With optB88-vdW, we obtain for a (100)-oriented GeHfO4 surface in Cmmm, No. 65 (film 6.6 angstroms in thickness) an EA of 6.81 eV. With revTPSS, we obtain for the (001) surface of ZnSn2O5 in Cmcm (5.1 Å film) an EA of 5.76 eV. Calculations on a (110)-oriented tetragonal AgInS2 surface (film 6.2 angstroms in thickness) with GGA-PBEsol yield a surface energy σ of 0.42 J/m2. Calculations on a (10-10) thin film of CrSb (around 10 angstroms thick, outermost antimony swapped out for germanium) with GGA-PBE yield an E_vac − E_F of 4.51 eV. Calculations on the (110) surface of cristobalite-like GeSe2 in I-42d (12.2 Å film) with GGA-PBEsol yield a nearest-neighbor distance averaged over all atoms of 2.326 Å, a distance between the top and bottom atomic planes of the slab of 12.01 Å and a separation of the closest pair of atoms of 2.166 Å. With SCAN, we obtain for ordered Sn0.375Ge0.625 in Cm, No. 8 a D(E) averaged from about 0.4 eV below to about 0.4 eV above E_F of 0.164 states/eV per atom. In experiments on SnSe2 (P-3m1), the electron affinity is 5.18 eV (n-type). Calculations on a sheet of 1T-SnSe2 in P-3m1 (2 layers) with PBE+D3(BJ) yield an EA of 5.27 eV. Calculations on a (100)-oriented PdPtSi2 surface in Pmn2_1, No. 31 (film 7.1 angstroms in thickness) with GGA-PBE yield a D(E) averaged from about 0.4 eV below to about 0.4 eV above E_F of 0.417 states/eV per atom. Calculations on rhombohedral Bi with GGA-PBE (remark: doubtful) yield a D(E) averaged from about 0.2 eV below to about 0.2 eV above E_F of 0.059 states/eV per atom. Calculations on neutral Pt_Se (site 3 of 3) in PtSSe3Sn in P3m1, No. 156 (24-atom simulation cell, with respect to the elemental phases) with DFT-LDA (remark: doubtful: it includes the strain energy of another functional's geometry) yield an E_f of 1.06 eV. Calculations on a (11-20)-oriented ordered AlP0.4As0.6 surface in R3m, No. 160 (film 4.0 angstroms in thickness) with GGA-PBEsol yield an IP of 5.79 eV. With GGA-PBEsol, we obtain for CdIn4MgO8 in F-43m, No. 216 a bulk modulus B_0 of 141 GPa.